First-principles data

* HgCdSTe in P3m1: DFT-PBEsol density 6.638 g/cm³, mean distance to the nearest neighbour 2.600 Å, lattice constant a 4.368 Å, lattice constant c 7.157 Å, mean distance from the Cd site to its first shell of neighbours 2.509 Å
* In$_{2}$Al$_{3}$P$_{2}$As$_{3}$ in R3m: DFT-PBEsol calculated band gap 0.8 eV
* RuCoPtSi$_{6}$ in P3m1, [1-100], [0001] shear strain component = +0.75%: DFT-PBE density of states within about 0.2 eV of the Fermi level 0.382 states/eV per atom
* InGaAsSb in Pmn21: DFT-PBEsol lattice constant a 4.293 Å, lattice constant b 8.684 Å, lattice constant c 6.051 Å, density 5.613 g/cm³, mean distance to the nearest neighbour 2.556 Å
* YAlSi2O7 in C2/m: BLYP (remark: doubtful) hole mass (harmonic mean over directions) 2.484 m_e
* Li2MgCd in P63/mmc: DFT-PBEsol calculated band gap 0.0 eV
* TiTaSiGe in Pmm2: DFT-PBEsol formation energy -0.4 eV/atom
* CoZnTe$_{2}$ in P3m1, -1.5% (11-20) biaxial strain: DFT-PBE net magnetic moment 0.5 μB/atom
* MoS2, sheet, -0.5% uniaxial strain along a shortest lattice vector: non-SCC DFTB+LJ (tight binding) hole mass (harmonic mean over directions) 0.704 m_e, energy relative to the unstrained cell 0.337 meV/atom, uniaxial stress, positive in tension -0.684 N/m
* La3TiAl2O9 in P4/mmm: DFT-PBEsol density of states within about 0.4 eV of the Fermi level 0.192 states/eV per atom, spin polarisation near the Fermi level 24.01 %
* elemental sulfur in P3$_{1}$21: HSE06@PBE calculated band gap 3.6 eV; vs expt.: S (Fddd): band gap 2.65 eV (298 K)
* Mo$_{2}$S$_{2}$SeTe in P3m1: GW (G0W0@PBEsol) calculated smallest direct gap 1.456 eV